Calculations on a single Rh adatom on bare bixbyite In2O3(111) (surface reactions not excluded) with r²SCAN+rVV10 (remark: this method missed its lab check; it reacts with the surface, and a lower structure may well be missing) yield a binding energy against the free atom (positive if bound) of 2.93 eV.
Calculations on a single Mn adatom on a WS2 monolayer (non-reacted adsorption configuration) with rev-vdW-DF2 (remark: the same calculation in r2SCAN+rVV10 missed its lab check) yield a binding energy against the free atom (positive if bound) of 0.63 eV.
Calculations on a single Sb adatom on a MoS2 monolayer (non-reacted adsorption configuration) with PBEsol (remark: the same calculation in r2SCAN+rVV10 missed its lab check) yield a binding energy against the free atom (positive if bound) of 0.47 eV.
With r²SCAN+rVV10, we obtain for a single Pt adatom on Si(111), with one H on each top Si atom (including any reaction with the surface) (remark: this method missed its lab check; it reacts with the surface, and a lower structure may well be missing) a binding energy against the free atom (positive if bound) of 4.64 eV.